Crystal	Space group	System	Method	Principal ¹⁴N hyperfine value (smallest in size) [MHz]	Principal ¹⁴N hyperfine value (middle in size) [MHz]	Principal ¹⁴N hyperfine value (largest in size) [MHz]	Core-polarization part of the isotropic ¹⁴N hyperfine coupling [MHz]
BN	F-43m	Mg on B's site next to Si on B's site, charge +1, spin 1/2, about Cs symmetry, nucleus: N with 3 B at 1.53 to 1.54 Å and 1 Mg at 1.84 Å, with the most spin	hybrid DFT (HSE06)	1.59	1.62	83.3	-27.2
wurtzite gallium(III) nitride	No. 186	boron at the gallium position next to scandium at the gallium position, charge +1, spin 1/2, about Cs symmetry, nucleus: N with 4 Ga at 1.93 to 1.96 Å, 2.98 Å from the atom with the most spin, mean of 2 alike	hybrid DFT (HSE06)	1.33	1.34	9.15	-2.53